Computed values

| compound | space group | case | theory | volume [Å^3/atom] |
|---|---|---|---|---|
| RuPtP | F-43m, #216 | +0.5% biaxial strain in the (110) plane | PET-OMAD-S (machine-learned potential) | 14 |